DFT results

At the ωB97M-V/SMD//B3LYP-D4 with no outer waters level, [Si(C$_{6}$H$_{5}$O$_{3}$)(OH)$_{4}$]- (solvent: water) (trigonal bipyramidal, singlet, ligand bound by 1 phenolic O; ligand, in any protonation state: maltolate) shows a Wiberg bond order from Si to the ligand's phenolic O of 0.47, a lowest Wiberg index between silicon and a hydroxo ligand of 0.57 and a max. WBI(Si–OH) of 0.70.